DFT results

| Formula | Symmetry | System | Theory | Remark | Result |
|---|---|---|---|---|---|
| CH2N(a) → CH2(a) + N(a) on the Mo(321) facet | - | - | optB88-vdW//rev-vdW-DF2 | the same calculation in rev-vdW-DF2 missed its lab check | intrinsic activation energy of the surface step, from the adsorbed reactant 0.66 eV |
| Ca1 F2 | Fm-3m | defect pair of an O substitutional on F and a H interstitial defect (O_F–H_i), charge 0, atom: O with 1 H at 0.97 Å, 4 Ca at 2.40 Å and 6 F at 2.69 to 2.82 Å, part of the defect | HSE06 ΔSCF on r2SCAN geometries | such values missed their lab check | ΔEB(O 1s) relative to O_F (q = -1) 4.10 eV |
| anatase TiO2:In,Sb (1 In and 1 Sb at Ti sites, 8-formula-unit cell) | - | lowest-energy configuration found, zero stress, space group P1, axes of the ideal anatase cell with a ≤ b | PBEsol | not checked against measurements | lattice parameter a 3.810 angstrom; lattice constant b 3.829 angstrom; c 9.879 angstrom; volume per formula unit 36.02 Å³; largest absolute difference between a cell angle and 90° 0.1 deg |
| the aqueous cleavage of the Si-N bond of Si(OH)3-N(SiH3)2 (a cluster model of silicon nitride) by OH⁻ with N(CH3)4⁺ | - | 3 further explicit waters, etchant at 1 mol/L, its parts already together, associative path | LC-ωPBE-D3(BJ)/SMD//B3LYP-D4 | this method missed its lab check; the change with temperature is unreliable; ωB97M-V's Si-N barriers are far below those from measured etch rates | log10(k_Eyring/s⁻¹) per bond at 80 °C with 1 mol/L pre-associated etchant 2.7 |
| gas-phase dissociative electron attachment e⁻ + SiCl(OMe)2 → Si(OMe)2 + Cl⁻ | - | - | B2GP-PLYP-D3(BJ)//ωB97X-D3(BJ) | not checked against measurements | thermochemical threshold at 0 K -0.78 eV |
| alpha-Al2O3 | R-3c | N on O's site next to N on O's site, charge +2, spin 1, about C1 symmetry, nucleus: N with 1 N at 1.28 Å and 3 Al at 1.94 to 2.25 Å, part of the defect and with the most spin | HSE06 | - | ¹⁴N HFC principal value Aii (lowest in magnitude) -12.3 MHz; intermediate-magnitude principal value of the ¹⁴N hyperfine tensor 12.8 MHz; ¹⁴N HFC tensor principal value of greatest magnitude 30.1 MHz; core-polarization correction to the ¹⁴N Fermi-contact hyperfine coupling -21.6 MHz |
| AlN:Ca,O (layered hexagonal, planarity enforced, Ca = 4.17% of cations, O = 4.17% of anions) | - | fully relaxed Al46Ca2N46O2 supercell, one special quasi-random structure | r2SCAN | not checked against measurements | lattice parameter a 3.312 angstrom; lattice parameter c 4.199 angstrom |
| SiH2(NHtBu)2 adsorbed on bare cubic TaN(100), distorted | - | molecular adsorption, coverage 0.65 nm⁻² | r2SCAN+rVV10 | this method missed its lab check; the thin slab distorts; the surface is metastable, as it has a lower form | energy of adsorption, negative when adsorption is favorable -3.05 eV |
| bare NiAl(110) surface | - | F atom (bonded to Ti) of intact adsorbed TiF4, adsorption density 1.08 nm⁻² | r2SCAN ΔSCF on r2SCAN+rVV10 geometries | not checked against measurements | ΔBE(F 1s) vs. F bonded to Ti in TiF4(g) (adsorbate-free surface work function Φ added) -3.74 eV; initial-state term of ΔEB(F 1s) relative to F attached to Ti in TiF4 gas, after adding the work function Φ of the adsorbate-free surface -0.87 eV; final-state relaxation contribution to the F 1s chemical shift from fluorine bonded to titanium in the free TiF4 molecule, vacuum-referenced by adding the adsorbate-free surface's work function -2.87 eV |
| aqueous reaction HOOCCOOH + Zn(OH)(OIn(OH)2(H2O))(H2O)2 → In(OH)2(OC(O)(C(O)(OH)))(H2O) + Zn(OH)2(H2O)2 | - | 1 molar in pure water, molecules treated as undissociated, explicit solvent omitted | ωB97M-V/SMD//B3LYP-D4 | checked against only a few measurements | G(products) − G(reactants) at 25 °C 17.1 kJ/mol; electronic energy difference ΔEel (products minus reactants) 37.2 kJ/mol |
| one added water molecule (whole or as two hydroxyls) in amorphous In-Ga-Zn oxide (In:Ga:Zn = 3:1:2) | - | at a site beside a void where it rests at charge 0 as two hydroxyls, with O bonded to Zn at 2.06 Å, In at 2.14 Å, and O bonded to Ga at 1.96 Å, In at 2.34 Å | HSE06 (relaxed in HSE06) | a learned potential made the glass; not checked against measurements, and a related check on crystals missed; one site in one model | dissociation energy ΔE_diss (intact molecule → two hydroxyls) -0.22 eV |
| aqueous [Ca(C2H4O7P2)(H2O)4]²⁻ ion | - | distorted pentagonal bipyramidal, singlet, ligand bound by 3 phosphoryl O, protonated at alcohol O; ligand, in any protonation state: 1-hydroxyethane-1,1-diphosphonate | ωB97M-V/SMD//B3LYP-D4 with no outer waters | - | lowest Wiberg bond order from Ca to the ligand's phosphoryl O 0.04; highest Wiberg bond order from Ca to the ligand's phosphoryl O 0.08; Ca–Ow Wiberg bond index (min) 0.05; greatest Ca–Ow Wiberg index among the water ligands 0.06 |